At the GGA-PBE level, BaYLi2O5 (P4/mmm) shows a formation enthalpy of -2.0 eV atom⁻¹.
At the rev-vdW-DF2 level, WZrS2Se2 (P3m1) shows a formation enthalpy of -1.0 eV atom⁻¹.
According to DFT-LDA, ScInN2 (P4/mmm) has a formation enthalpy of -1.1 eV atom⁻¹.
According to SevenNet-0 (machine-learned potential), Na4LiF5 (R-3m) has a formation enthalpy of -2.7 eV atom⁻¹.
At the revPBE+D3(BJ) level, Sn3C2Ge (#36) (remark: doubtful: it includes the strain energy of another functional's geometry) shows a formation enthalpy of 0.6 eV atom⁻¹.
At the MACE-MPA-0 (machine-learned potential) level, CaSm (R-3m) shows a formation enthalpy of 0.1 eV atom⁻¹.
According to rSCAN, ZrSn2GeO8 (#82) (remark: doubtful: it includes the strain energy of another functional's geometry) has a formation enthalpy of -2.2 eV atom⁻¹.
According to GGA-PBE, Ca2Sn2Se3Te3 (#8) has a formation enthalpy of -0.8 eV atom⁻¹.
At the r2SCAN meta-GGA level, LaBiAl2O6 (lanthanum bismuth aluminum oxide) (#123) shows a formation enthalpy of -3.0 eV atom⁻¹.
According to r2SCAN meta-GGA, Y2ScTiO6 (I4/m) (remark: doubtful: it includes the strain energy of another functional's geometry) has a formation enthalpy of -3.5 eV atom⁻¹.
According to GGA-PBEsol, Li4TaRh3O8 (R-3m) has a formation enthalpy of -1.6 eV atom⁻¹.
At the LAK level, TaNbP2 (tantalum niobium phosphide) (#44) (remark: doubtful: it includes the strain energy of another functional's geometry) shows a formation enthalpy of -1.0 eV atom⁻¹.
According to r2SCAN+rVV10, HfTiZr2Se8 (hafnium titanium zirconium selenide) (#21) (remark: doubtful: it includes the strain energy of another functional's geometry) has a formation enthalpy of -1.3 eV atom⁻¹.
According to GGA-PBEsol, α-Mg2SiO4 has a formation enthalpy of -2.9 eV atom⁻¹. Experiment gives it a formation enthalpy of -2174 kJ/mol (298 K).
At the GGA-PBE level, CrFeO3 (chromium iron oxide) (#161) shows a formation enthalpy of -1.6 eV atom⁻¹.
According to PBE+U, SrNb2V2O11 (R-3m) has a formation enthalpy of -2.9 eV atom⁻¹.
At the MACE-MPA-0 (machine-learned potential) level, WReS2Se2 (P-6m2) (remark: doubtful: it includes the strain energy of another functional's geometry) shows a formation enthalpy of -0.4 eV atom⁻¹.
According to SCAN, Hf3W3Al2C4 (P3m1) has a formation enthalpy of -0.5 eV atom⁻¹.
According to GGA-PBE, MnFeCoPt (Amm2) has a formation enthalpy of -0.1 eV atom⁻¹.
According to GGA-PBEsol, InGaAl2As2Sb2 (#5) (remark: doubtful: it includes the strain energy of another functional's geometry) has a formation enthalpy of -0.2 eV atom⁻¹.
At the DFT-LDA level, AlNbO4 (aluminum niobium oxide) (#60) (remark: doubtful: it includes the strain energy of another functional's geometry) shows a formation enthalpy of -3.3 eV atom⁻¹.
At the MACE-MPA-0 (machine-learned potential) level, CaZrRh6Si4 (calcium zirconium rhodium silicide) (#191) shows a formation enthalpy of -0.9 eV atom⁻¹.
At the PET-OMat-S (machine-learned potential) level, NaAs (sodium arsenide) (#123) shows a formation enthalpy of -0.2 eV atom⁻¹. When NaAs (P212121) is measured, the formation enthalpy is -96.2 kJ/mol (single crystal, 298.15 K).
At the GGA-PBEsol level, ZrTiO4 (zirconium titanium oxide) (#115) (remark: doubtful: it includes the strain energy of another functional's geometry) shows a formation enthalpy of -3.2 eV atom⁻¹. In the lab, ZrTiO4 (Pbcn) shows a formation enthalpy of -2024.1 kJ/mol (298 K).
According to MACE-MPA-0 (machine-learned potential), Cd3HgS2Se2 (#156) has a formation enthalpy of -0.5 eV atom⁻¹.
At the MACE-MPA-0 (machine-learned potential) level, CoAuB2 (Amm2) shows a formation enthalpy of 0.3 eV atom⁻¹.
At the PET-MAD-S 1.6 (machine-learned potential) level, InTl3C3 (indium thallium carbide) (#187) shows a formation enthalpy of 1.4 eV atom⁻¹.
According to SCAN, TaWSe4 (tantalum tungsten selenide) (#187) (remark: doubtful: it includes the strain energy of another functional's geometry) has a formation enthalpy of -0.7 eV atom⁻¹.
At the DFT-LDA level, NbWSe4 (P-6m2) (remark: doubtful: it includes the strain energy of another functional's geometry) shows a formation enthalpy of -0.7 eV atom⁻¹.
At the PET-MAD-S 1.6 (machine-learned potential) level, Ag2HgGeS4 (I-4) shows a formation enthalpy of -0.3 eV atom⁻¹.
At the DFT-LDA level, Ga5AlN5Sb (#8) (remark: doubtful: it includes the strain energy of another functional's geometry) shows a formation enthalpy of -0.5 eV atom⁻¹.
At the vdW-DF-cx level, Li2CuBi intermetallic (#225) shows a formation enthalpy of -0.2 eV atom⁻¹.